## the aqueous oxidation of the Si-Si bond of SiH(SiH3)(OH)-SiH3 (a cluster model of silicon) by HO2⁻, 3 further explicit waters, etchant at 1 mol/L, multistep oxidation
B3LYP-D4/C-PCM results
remark: this method missed its lab check
free energy rise between the two structures that determine the ωB97M-V barrier (25 °C): 39.0 kJ mol⁻¹

## Ga-O bond breaking by HCl(aq) in Ga2O3 modeled as a GaF2(H2O)-OGa(OH)2(H2O) cluster, with 3 extra waters treated explicitly, 1 mol L⁻¹ preassembled etchant, metal first coordinates the incoming group
B3LYP-D4/C-PCM results
remark: this method missed its lab check; the metal has fewer neighbors than in many solids, so may react far more easily than its film; the metal may hold too few waters; ωB97M-V's barriers on metals are below measured ones; forms with a further bridge, which can be much lower, were left out
free energy rise between the two structures that determine the ωB97M-V barrier (25 °C): 31.5 kJ mol⁻¹

## the aqueous cleavage of the Si-N bond of Si(NH2)3-NHSiH3 (a cluster model of silicon nitride) by water (helped by H2SO4), 3 further explicit waters, etchant at 1 mol/L, its parts already together, associative path
B3LYP-D4/C-PCM results
remark: this method missed its lab check; probably overstates the barrier, as another protonated group would leave first; another path, with a much lower barrier, may be taken instead; ωB97M-V's Si-N barriers are far below those from measured etch rates
free energy rise between the two structures that determine the ωB97M-V barrier (25 °C): 40.7 kJ mol⁻¹

## NH3-induced Ti–N bond rupture in the oxidized titanium nitride surface model Ti(OH)3-NHTi(OH)3 under aqueous conditions, 3 additional explicit waters, etchant concentration 1 mol/L, via initial coordination of the entering group to the metal
B3LYP-D4/C-PCM results
remark: this method missed its lab check; the metal has fewer neighbors than in many solids, so may react far more easily than its film; the metal may hold too few waters; ωB97M-V's barriers on metals are below measured ones; forms with a further bridge, which can be much lower, were left out
free energy rise between the two structures that determine the ωB97M-V barrier (25 °C): 47.5 kJ mol⁻¹

## the aqueous oxidation of the In-Sb bond of InCl2(H2O)-SbH2 (a cluster model of InSb) by Br2, 3 further explicit waters, etchant at 1 mol/L, one-step oxidation
B3LYP-D4/C-PCM results
remark: this method missed its lab check; rough, as its top isn't a saddle; B3LYP-D4 and ωB97M-V disagree, so the saddle may be misplaced; the metal has fewer neighbors than in many solids, so may react far more easily than its film; the metal may hold too few waters; ωB97M-V's barriers on metals are below measured ones
free energy rise between the two structures that determine the ωB97M-V barrier (25 °C): -0.1 kJ mol⁻¹

## HF-induced splitting of the Si–N bond in a water-solvated silicon nitride cluster (Si(NH2)(OH)2-NH2), explicit solvation by 3 further H2O, 1 mol dm⁻³ etchant, by an associative mechanism
B3LYP-D4/C-PCM results
remark: this method missed its lab check; ωB97M-V's Si-N barriers are far below those from measured etch rates
free energy rise between the two structures that determine the ωB97M-V barrier (25 °C): 36.8 kJ mol⁻¹

## Ga-As bond breaking by OH⁻(aq) in GaAs modeled as a GaCl2(H2O)-AsH2 cluster, extra explicit H2O: 3, etchant: 1 mol/L, reaction type: hydrolysis
B3LYP-D4/C-PCM results
remark: this method missed its lab check; the metal has fewer neighbors than in many solids, so may react far more easily than its film; the metal may hold too few waters; ωB97M-V's barriers on metals are below measured ones
free energy rise between the two structures that determine the ωB97M-V barrier (25 °C): 125.2 kJ mol⁻¹

## the aqueous cleavage of the Al-O bond of AlF2(H2O)-OAl(OH)2(H2O) (a cluster model of Al2O3) by HCl, 3 further explicit waters, etchant at 1 mol/L, its parts already together, a path on which the metal first binds the new group
B3LYP-D4/C-PCM results
remark: this method missed its lab check; the metal has fewer neighbors than in many solids, so may react far more easily than its film; the metal may hold too few waters; ωB97M-V's barriers on metals are below measured ones; forms with a further bridge, which can be much lower, were left out
free energy rise between the two structures that determine the ωB97M-V barrier (25 °C): 49.0 kJ mol⁻¹

## H2SO4-aided aqueous reaction of water with the SiO2 model cluster SiF3-OSi(OH)3 that breaks the Si–O bond, 1 M pre-complexed etchant, +3 explicit H2O, associative route
B3LYP-D4/C-PCM results
remark: this method missed its lab check
free energy rise between the two structures that determine the ωB97M-V barrier (25 °C): 41.3 kJ mol⁻¹

## the aqueous oxidation of the Si-H bond of Si(GeH3)(SiH3)2-H (a cluster model of SiGe) by HO2⁻, 3 further explicit waters, etchant at 1 mol/L, multistep oxidation
B3LYP-D4/C-PCM results
remark: this method missed its lab check
free energy rise between the two structures that determine the ωB97M-V barrier (25 °C): 85.8 kJ mol⁻¹

## aqueous cleavage of the Si-O bond of Si((CH2)3NH2)(OH)2-OSiH3 (a cluster model of a low-k film or a silane's monolayer) by HF2⁻, explicit solvation by 3 further H2O, 1 mol dm⁻³ etchant, by an associative mechanism
B3LYP-D4/C-PCM results
remark: this method missed its lab check
free energy rise between the two structures that determine the ωB97M-V barrier (25 °C): 61.2 kJ mol⁻¹

## attack of OH⁻ on Si(OH)3-CH2SiH3 (a cluster representing SiC or SiCO) with Si–C cleavage in water, explicit solvation by 4 further H2O, 1 mol dm⁻³ etchant, by an associative mechanism
B3LYP-D4/C-PCM results
remark: this method missed its lab check; B3LYP-D4 and ωB97M-V disagree, so the saddle may be misplaced
free energy rise between the two structures that determine the ωB97M-V barrier (25 °C): 136.7 kJ mol⁻¹

## silicon–oxygen bond rupture by F⁻ in water for the Si(OH)3–OHf(OH)3 cluster representing hafnium silicate, explicit solvation by 3 further H2O, 1 mol dm⁻³ etchant, by an associative mechanism
B3LYP-D4/C-PCM results
remark: this method missed its lab check; the metal has fewer neighbors than in many solids, so may react far more easily than its film; the metal may hold too few waters; forms with a further bridge, which can be much lower, were left out
free energy rise between the two structures that determine the ωB97M-V barrier (25 °C): 81.7 kJ mol⁻¹

## aqueous-phase water attack on the phosphosilicate glass (PSG) model cluster SiF3-OPO(OH)2 with rupture of the Si–O bond, pure water, 3 explicit water molecules added, via the associative pathway
B3LYP-D4/C-PCM results
remark: this method missed its lab check
free energy rise between the two structures that determine the ωB97M-V barrier (25 °C): 24.8 kJ mol⁻¹

## Ge-Sn bond breaking by HF2⁻(aq) in GeSn modeled as a GeH2(OH)-SnH3 cluster, direct reaction in 1 M etchant without forming an adduct, 3 extra explicit solvent waters
B3LYP-D4/C-PCM results
remark: this method missed its lab check
free energy rise between the two structures that determine the ωB97M-V barrier (25 °C): 117.8 kJ mol⁻¹

## Si-O bond breaking by H2PO4⁻(aq) in SiO2 modeled as a Si(OH)2F-OSi(OH)3 cluster, explicit solvation by 3 further H2O, 1 mol dm⁻³ etchant, by an associative mechanism
B3LYP-D4/C-PCM results
remark: this method missed its lab check
free energy rise between the two structures that determine the ωB97M-V barrier (25 °C): 58.0 kJ mol⁻¹